Simulation summary

* LaFI2, Y_La center in a sheet, substitution level 1/9: PET-OMat-S+D3(BJ) (machine-learned potential) substitution energy 0.59 eV
* SnPtS3Se (space group C2/m, No. 12), Al_Pt center, substitution level 1/8: SCAN+rVV10 (remark: doubtful: it includes the strain energy of another functional's geometry) substitution energy -0.67 eV
* Ti2GaN (space group P63/mmc, No. 194), Hg_Ga center, substitution level 1/8: hybrid DFT (HSE06) substitution energy 0.97 eV
* GeS2O8 (space group C2/m, No. 12), N_O center (site 2 of 3), substitution level 1/24: HSE06+D3(BJ) substitution energy 5.18 eV
* Cu3AsSe4 (space group I-42m), Ta substituting for Cu (site 2 of 2), 1 in 15: BEEF-vdW (remark: doubtful: it includes the strain energy of another functional's geometry) substitution energy -0.81 eV
* tetradymite-type Bi2Te2Se (space group R-3m), Zr substituting for Bi, 1 in 14: r2SCAN+D3(BJ) (remark: doubtful) substitution energy -1.88 eV
* Mg5Sc3 (space group Cmmm, No. 65), Nb_Sc center (14-fold site), substitution level 1/12: MACE-MPA-0 (machine-learned potential) substitution energy 1.13 eV
* BaSr2AlO4F (space group I4/mcm, No. 140), Cd_Sr center, substitution level 1/8: hybrid DFT (HSE06) substitution energy 4.41 eV
* KAgCdSe2 (space group P-1, No. 2), Li_Ag center (site 2 of 2), substitution level 1/6: DFT (LDA) (remark: doubtful: it includes the strain energy of another functional's geometry) substitution energy -1.58 eV
* TaSi4C5 (space group P3m1, No. 156), Ga_Ta center, substitution level 1/4: PET-OMat-S (machine-learned potential) substitution energy 0.30 eV
* MgBi2F12 (space group P-1), O substituting for F (site 4 of 6), 1 in 24: r2SCAN+D3(BJ) substitution energy 3.52 eV
* RbTe (space group Pbam, No. 55), Sr_Rb center, substitution level 1/16: r2SCAN+D4 substitution energy -0.30 eV